r2SCAN gives Ba3AlSnF5 [R3m] a magnetic moment per atom of 0.00 μB/atom.